Calculated properties

According to r2SCAN meta-GGA, the (010) facet of InGa4PAs4 in Imm2 (8.1 Å film) has a mean NN distance of 2.432 angstrom, a film thickness measured between the outermost atomic centers of 6.848 angstrom and a shortest interatomic distance d_min of 2.330 angstrom.

At the DFT (PBEsol) level, the (100) facet of BaNi3P2 in C2/m (19.8 Å film) shows a workfunction of 3.33 eV.

At the DFT (PBEsol) level, Co4Pd8Ni3Pt in R3m shows a density of states N(E) averaged over approximately E_F ± 0.4 eV of 1.213 states/eV per atom, a near-E_F spin polarization of -48.35 % and a maximum local spin moment of 1.919 Bohr magnetons.

According to r2SCAN meta-GGA, the (10-10) facet of Ti5In in P-62m (8.7 Å film) has a density of states N(E) averaged over approximately E_F ± 0.2 eV of 1.492 states/eV per atom.

At the HSE06 hybrid DFT level, the (110) facet of TiTaMoIr in F-43m (6.6 Å film) shows a density of states N(E) averaged over approximately E_F ± 0.2 eV of 0.527 states/eV per atom.

According to SevenNet-0 (machine-learned potential), the (110) facet of MgPtCuIn in F-43m (6.7 Å film) has an E_surf of 0.79 J m-2.

At the r2SCAN meta-GGA level, Zn substituting for Sn (next to 6 In and 6 Sn) in In7Sn5 in Pmm2 (1 in 15) shows a substitutional energy of 0.16 eV.

According to DFT (PBEsol), the (100) surface of GdMn2Si2 in I4/mmm (7.7 Å film) has a workfunction of 4.08 eV.

At the r2SCAN meta-GGA level, a neutral missing O atom (v_O) (site 1 of 2) in Zr8CO3 in C2/m (36-atom cell, from the pure elements) shows a defect formation enthalpy ΔH_f of 5.71 eV.

According to PET-OMat-S (machine-learned potential), RhCo6Pt in P4/mmm has a mean atomic volume of 12.0 Å3/atom.

At the r2SCAN meta-GGA level, an O substitutional on B (O_B) in tetragonal iron hemiboride in I4/mcm (12.5% O) shows a density of states N(E) averaged over approximately E_F ± 0.4 eV of 0.492 states/eV per atom, a near-E_F spin polarization of -35.70 %, a total magnetic moment per cell of 39.43 Bohr magnetons and a maximum local spin moment of 2.791 Bohr magnetons.

At the HISS level, HgZn2SSe2 in Cm shows a computed direct band gap of 1.802 eV and a hole effective mass (harmonic mean over directions) of 0.327 m_e.